monoclinic Rb2Ge2Se5 [P2_1/c], on the lattice of K2Ge2Se5 by DFT (PBEsol) (remark: without LO-TO splitting) => highest optical phonon frequency at Γ 322 cm-1
hexagonal SrAgSb [P-6m2] by PET-MAD-S 1.6 (machine-learned potential) (remark: without LO-TO splitting) => highest optical phonon frequency at Γ 159 cm-1
trigonal Na2LiTiCl6 [P-3m1] by DFT (PBEsol) (remark: without LO-TO splitting) => highest optical phonon frequency at Γ 386 cm-1
orthorhombic Nb4VB6 [Cmmm] by PET-MAD-S 1.6 (machine-learned potential) (remark: without LO-TO splitting) => highest optical phonon frequency at Γ 884 cm-1
Ta3Nb2MoC6 [P3m1] by PET-OMat-S (machine-learned potential) (remark: without LO-TO splitting) => highest optical phonon frequency at Γ 651 cm-1
tetragonal V2Pt3Zn [P4/mmm] by PET-OMat-S (machine-learned potential) (remark: without LO-TO splitting) => highest optical phonon frequency at Γ 294 cm-1
orthorhombic Zr3CuAs [Cmcm] by DFT (PBEsol) (remark: without LO-TO splitting) => highest optical phonon frequency at Γ 328 cm-1
tetragonal YPdAl5 [P4/mmm] by HISS+SOC (remark: without LO-TO splitting) => highest optical phonon frequency at Γ 350 cm-1
In3GaP4 [Amm2], +2.25% biaxial strain in the (001) plane by DFT (PBEsol) (remark: without LO-TO splitting) => highest optical phonon frequency at Γ 331 cm-1
rhombohedral Y3InAlN5 [R3m] by PET-OMat-S (machine-learned potential) (remark: without LO-TO splitting) => highest optical phonon frequency at Γ 599 cm-1
tetragonal Mg5Pd4Ni [P4/mmm] by MACE-MPA-0 (machine-learned potential) (remark: doubtful: it relaxed to a cell whose proportions differ from the given one's by over 8%; without LO-TO splitting) => highest optical phonon frequency at Γ 289 cm-1
triclinic GaSeTe [P1] by r2SCAN meta-GGA (remark: without LO-TO splitting) => highest optical phonon frequency at Γ 244 cm-1
triclinic C10H10Cl2CdN6O2 [P-1], at 3 GPa by r2SCAN+D3(BJ) (remark: without LO-TO splitting) => highest optical phonon frequency at Γ 3537 cm-1
tetragonal MgAuAg [I4mm] by MACE-MPA-0 (machine-learned potential) (remark: without LO-TO splitting) => highest optical phonon frequency at Γ 210 cm-1
cubic Ca2ScTaO6 [Fm-3m] by SevenNet-0 (machine-learned potential) (remark: without LO-TO splitting) => highest optical phonon frequency at Γ 888 cm-1
MgSb2O6 [P-31m] by DFT (PBEsol) (remark: without LO-TO splitting) => highest optical phonon frequency at Γ 642 cm-1